crystal & space group & case & theory & remark & result & experiment \\
\hline
CdHgZnSe$_3$(11$\bar{2}$0) & #156 & 8.6 Å film & DFT (PBEsol) & - & electron affinity 4.5 eV & - \\
MgCd$_2$C$_3$N$_6$(010) & #12 & 15.5 Å film & DFT (PBEsol) & - & electron affinity 2.6 eV & - \\
WMoSi4 & Cmme & - & WC & - & density of states within about 0.4 eV of the Fermi level 0.114 states/eV per atom & - \\
Nb5Se2S2 & C2/m & - & DFT (PBEsol) & - & volume 17 Å³/atom & - \\
BiSbTe$_3$ & #160 & - & LDA+SOC & doubtful: the gap is so narrow that the bands may be crossed or inverted & theoretical smallest direct gap 0.134 eV & - \\
NbWGe$_2$Si$_2$(010) & #38 & 4.7 Å film & MACE-MPA-0 (machine-learned potential) & - & surface energy 1.5 J/m2 & - \\
In$_3$SbP$_2$ & #119 & - & r2SCAN meta-GGA & - & shear modulus (Hill average) 28.80 GPa; Young's modulus (Hill average) 74.17 GPa; elastic constant C11 105.0 GPa; elastic constant C12 25.97 GPa; elastic constant C13 45.46 GPa; elastic constant C33 80.99 GPa & - \\
PdCu$_4$Al$_4$Sn & #8 & $\mathrm{Sn_{i}}^{0}$ defect, 30-atom cell & DFT (PBEsol) & - & largest shift of a host atom 2.304 Å & - \\
TiO2 & Pnma & (010) surface, 7.5 Å film & r2SCAN meta-GGA & doubtful: it includes the strain energy of another functional's geometry & surface energy 0.5 J/m2 & TiO2 (rutile, P42/mnm): mean surface energy 2.2 J/m² (anhydrous surface) \\
InGa$_5$Te$_5$Se & #8 & freestanding sheet, 2 layers & PBE+D3(BJ) & - & theoretical smallest direct gap 1.141 eV & - \\
InAl2Sb3 & P1 & Ge substituting for Al (site 4 of 4), 1 in 8 & PW91 & doubtful: it includes the strain energy of another functional's geometry & substitution energy 1.0 eV & - \\
GdYSb2 & R-3m & - & DFT (PBE) & - & volume 30 Å³/atom & - \\
ZrO2 & Pca21 & (100) surface, 5.3 Å film & optB88-vdW & doubtful: it includes the strain energy of another functional's geometry & surface energy 1.5 J/m2 & ZrO2 (monoclinic, P21/c): mean surface energy 3.4 J/m² (surface enthalpy, anhydrous surface, averaged over facets, calorimetry on nanoparticles) \\
InOBr & #59 & - & rev-vdW-DF2 & doubtful & hole mass (harmonic mean over directions) 1.957 m_e & - \\
rock-salt RbBr(110) & #225 & 9.9 Å film & r2SCAN+D4 & - & ionization energy 5.7 eV & - \\
LuGaO3 & R3c & - & DFT (PBE) & - & volume 12 Å³/atom & - \\